Compound; Symmetry; System; Functional; Remark; Result
reaction Ni(CO)4* → Ni(CO)3* + CO* on Al/Ni-terminated NiAl(110) precovered with 6.4 CO per nm²; -; cell cross-section 0.94 nm^2; rev-vdW-DF2; "this method missed its lab check on clean surfaces' barriers; any barrier to entering the layer is left out"; Ea,app (from the gas-phase reactant) 0.05 eV
zinc-blende SiGe; F-43m; interstitial C, an ordered alloy, charge -1, Cs symmetry, local vibrational mode: the highest of 3; PBEsol at r²SCAN's lattice; -; harmonic wavenumber for a supercell of 64 lattice sites with single-k-point sampling 1021 1/cm
gaseous Ir(O2CH)3⁻; -; doublet, anion of: tris(formato)iridium; ωB97X-D3(BJ); -; "Hirshfeld charge q(Ir) 0.29 e; least positive Hirshfeld charge on one formato ligand -0.48 e; most positive Hirshfeld charge on one formato ligand -0.34 e; unpaired spin population on iridium from Hirshfeld analysis 0.91; lowest Hirshfeld spin population on one formato ligand 0.01; highest Hirshfeld spin population on one formato ligand 0.04"
a-InGaZnO (In:Ga:Zn = 1:3:2); -; "O atom (bonded to 1 In, 1 Ga and 1 Zn; 2.51 Å from the defect) at an O vacancy holding one H (charge +1; as H on metal; the missing O was bonded to 3 Ga; nearest metals Ga at 1.7 Å, Ga at 1.9 Å, Ga at 2.0 Å, Zn at 3.5 Å and Zn at 3.5 Å)"; HSE06 on r²SCAN geometries; "such values missed their lab check; a learned potential made the glass"; ¹⁷O quadrupole coupling C_Q (eQV_zz/h) 5.90 MHz
dissociation of adsorbed CH₄ into adsorbed CH₃ and H on Mo/N-terminated β-Mo₂N(001); -; -; harmonic transition-state theory on RPBE//rev-vdW-DF2; -; "log₁₀(k_−1/s⁻¹), reverse step, per site with θ = 1 for each reacting adsorbate, T = 300 °C 7.0; log10 of the reactive sticking probability at 300 °C -10.8"
aluminum diffusion along the Σ11 (113)[11̄0] symmetric tilt grain boundary in face-centered cubic copper; -; -; GGA-PBEsol; the same calculation in r2SCAN missed its lab check; segregation energy referenced to the solute's lowest-energy site in bulk Cu (negative values favor segregation) -0.11 eV
a-InGaZnO₄ (low density, 5.53 g/cc); -; "O atom (bonded to 3 Ga; 2.76 Å from the defect) at an O vacancy holding one H (charge -1; as H on metal; the missing O was bonded to 1 In and 2 Ga; nearest metals Ga at 1.6 Å, In at 2.3 Å, Ga at 2.6 Å, Zn at 3.5 Å and Ga at 3.5 Å)"; LAK on r²SCAN geometries; "such values missed their lab check; a learned potential made the glass; metals trap two of the electrons, and in HSE06 such forms are almost never as stable as charge +1; includes a lasting rearrangement of the glass"; ¹⁷O quadrupole coupling C_Q (eQV_zz/h) 5.03 MHz
gaseous PCl5; -; name: phosphorus pentachloride; PBE0-D3(BJ)//ωB97X-D3(BJ); -; VIE 10.48 eV
CH₂NC(CH₃)NC on Ni-terminated δ-Ni₂Si(100), axes b < a < c; -; -; rev-vdW-DF2; -; "minimum adsorbate–surface C–Ni distance 1.77 angstrom; minimum adsorbate–surface N–Ni distance 1.96 angstrom; longest intra-adsorbate C-N bond length 1.42 angstrom; d(C–C) in the adsorbate 1.50 angstrom"
wurtzite AlN alloyed with Zn and Zr at 12.5% and 12.5% of the cation sites, respectively; -; stress-free, single Al₃₆Zn₆Zr₆N₄₈ special quasirandom structure, collective polarization reversal through the hexagonal-BN-like intermediate; r2SCAN meta-GGA; not checked against measurements; "energy barrier for polarization reversal 179.7 meV per formula unit; energy offset of the reversed-polarization state from the starting state, without dopant migration -7.9 meV per formula unit; Psp (half the switching charge along c) 120.6 μC/cm2"
gaseous MnBr2⁻; -; quintet, anion of: manganese dibromide; ωB97X-D3(BJ); -; "distance between the central Mn atom and a coordinating Br atom 2.374 angstrom; Br-Mn-Br bond angle 180 degrees"
gallium zinc oxide (amorphous, 1 Ga per 2 Zn); -; "O atom (neighbours Ga at 1.79 Å (which has 3 O), Zn at 1.94 Å (4 O), Zn at 1.96 Å (4 O); 3.23 Å from the defect) at an O vacancy (charge +1; the missing O was bonded to 1 Ga and 2 Zn; nearest metals Zn at 1.7 Å, Ga at 1.9 Å, Zn at 2.5 Å, Zn at 3.4 Å and Zn at 3.4 Å)"; HSE06 on r²SCAN geometries; "not checked against measurements; a learned potential made the glass; this form is never the stable one in HSE06"; "Fermi contact coupling A_iso of ¹⁷O -20.3 MHz; principal value of A(¹⁷O) with the smallest magnitude -9.1 MHz; ¹⁷O hyperfine coupling Ayy (intermediate-magnitude principal value) -9.4 MHz; principal value of A(¹⁷O) with the largest magnitude -42.5 MHz"